We ran r2SCAN+rVV10 on Ti(OtBu)4 adsorbed on bare C54-TiSi2(001) (adsorbed as the whole molecule, 0.64 per square nanometre) (remark: partly dissociated, with a bond stretched by over 18%; the thin slab distorts; the surface is metastable, as it has a lower form) and found that its shortest bond from adsorbate C to surface Ti is 2.69 Å, its shortest bond from adsorbate Ti to surface Si is 2.63 Å, its shortest bond from adsorbate H to surface Ti is 2.12 Å, its shortest bond from adsorbate O to surface Ti is 1.97 Å, its largest change in Ti–O bond distance upon adsorption is 0.365 Å and its largest change in C–O bond distance upon adsorption is 0.042 Å.
We ran r2SCAN+rVV10 on 3-hexyne adsorbed on bare TiN(100) (coverage 0.86 per nm², intact) (remark: a bond of the surface opens) and found that its shortest bond from adsorbate C to surface Ti is 2.05 Å and its largest change in C-C bond length on adsorption is 0.102 Å.